We ran PBEsol ΔSCF on r²SCAN geometries on an O atom (bonded to 4 Hf at 2.10 to 2.33 Å; 2.4 Å from the defect's centre; 4.1 Å into the monoclinic HfO2(010) from the electrode's outer plane) at H on O's site (1.8 Å into the monoclinic HfO2(010) from the electrode's outer plane) in a stack of monoclinic HfO2(010) between Mo(110) electrodes (remark: atoms' shifts narrowly missed their lab check; one small model of the interface; atoms move off their sites; the shift's zero is unsure by a few tenths of an eV) and found that its O 1s XPS chemical shift relative to the average binding energy 3–5.5 Å from the metal electrode in defect-free monoclinic HfO2(010) is 0.08 eV, its O 1s core-level shift in the initial-state approximation, referenced to the average over sites 3–5.5 Å from the metal in defect-free m-HfO2(010) is 0.13 eV and its final-state contribution to the O 1s core-level shift relative to the average line 3 to 5.5 Å from the metal in defect-free monoclinic HfO2(010) is -0.05 eV.

When the gas-phase insertion SiH2Cl2 + SiHCl → SiH2ClSiHCl2 is calculated with ωB97X-D3(BJ), the Si–Cl interatomic distance for the bond that reacts in the first reactant is 2.04 Å, the Mayer bond order of the reacting Si-Cl bond in the first reactant is 1.18 and the Hirshfeld atomic charge on silicon in reactant 1 is 0.35 e.